r2SCAN+rVV10 run on isolated slab with 4 metal-atom layers built from bulk ferroelectric Pca21 ZrO2 in the (111) orientation, P ∥ c, OH⁻(ads) on the P+ face and H⁺(ads) on the P− face, 1 of each per 46 Å² cell (remark: not checked against measurements) finished: bulk-referenced out-of-plane strain between cation planes 1 and 2 (labeled from the face with positive bound polarization charge) = 0.3 %, bulk-referenced out-of-plane strain between cation planes 2 and 3 (labeled from the face with positive bound polarization charge) = -0.1 %, bulk-referenced out-of-plane strain between cation planes 3 and 4 (labeled from the face with positive bound polarization charge) = -0.5 %
r2SCAN+rVV10 run on slab model of the orthorhombic Pbcn HfO2 (100) surface (free-standing, 5 cation layers), bare slab, Miller indices for a 4.9 × 5.7 × 5.2 Å cell (remark: this method missed its lab check) finished: cation layer 1–2 spacing change vs. bulk (layer 1 at surface, avg. of both sides) = -0.7 %, cation layer 2–3 spacing change vs. bulk (layer 1 at surface, avg. of both sides) = 0.1 %
r2SCAN+rVV10 run on isolated slab with 12 metal-atom layers built from bulk ferroelectric Pca21 Hf0.5Zr0.5O2 in the (001) orientation, polar axis [001], Hf planes alternating with Zr planes, adsorbed F⁻ (positive face) and F on O sites (negative face), each at a coverage of 1 per 26 Å² (remark: not checked against measurements) finished: bulk-referenced out-of-plane strain between cation planes 1 and 2 (labeled from the face with positive bound polarization charge) = -5.5 %, bulk-referenced out-of-plane strain between cation planes 2 and 3 (labeled from the face with positive bound polarization charge) = -0.8 %, bulk-referenced out-of-plane strain between cation planes 3 and 4 (labeled from the face with positive bound polarization charge) = -0.6 %, bulk-referenced out-of-plane strain between cation planes 4 and 5 (labeled from the face with positive bound polarization charge) = -0.2 %, bulk-referenced out-of-plane strain between cation planes 5 and 6 (labeled from the face with positive bound polarization charge) = -0.1 %, bulk-referenced out-of-plane strain between cation planes 6 and 7 (labeled from the face with positive bound polarization charge) = -0.1 %
r2SCAN+rVV10 run on isolated MgO(110) slab of 5 cation planes built from the B1 (Fm-3m) phase, no adsorbates (remark: this method missed its lab check) finished: cation layer 1–2 spacing change vs. bulk (layer 1 at surface, avg. of both sides) = -12.3 %, cation layer 2–3 spacing change vs. bulk (layer 1 at surface, avg. of both sides) = 4.1 %
r2SCAN+rVV10 run on unsupported (010) thin film of brookite-phase TiO2 with 2 cation layers, bare slab, Miller indices for a 9.2 × 5.4 × 5.1 Å cell (remark: this method missed its lab check; the film left that phase as it relaxed, and what it became depends on the search) finished: cation layer 1–2 spacing change vs. bulk (layer 1 at surface, avg. of both sides) = -12.9 %
r2SCAN+rVV10 run on unsupported ultrathin film of alpha-phase Al2O3 (corundum, R-3c) consisting of 12 cation layers parallel to (10-10), orientation given for a 4.8 × 4.8 × 13.0 Å bulk cell, top and bottom each with 2 × (O exchanged for 2 F) per 62 Å² (remark: not checked against measurements) finished: percent change in the distance between cation planes 1 and 2 with respect to the bulk (counting from the side with the higher vacuum level) = 9.0 %, percent change in the distance between cation planes 2 and 3 with respect to the bulk (counting from the side with the higher vacuum level) = 0.4 %, percent change in the distance between cation planes 3 and 4 with respect to the bulk (counting from the side with the higher vacuum level) = -1.2 %, percent change in the distance between cation planes 4 and 5 with respect to the bulk (counting from the side with the higher vacuum level) = 0.7 %, percent change in the distance between cation planes 5 and 6 with respect to the bulk (counting from the side with the higher vacuum level) = -0.4 %, percent change in the distance between cation planes 6 and 7 with respect to the bulk (counting from the side with the higher vacuum level) = 0.4 %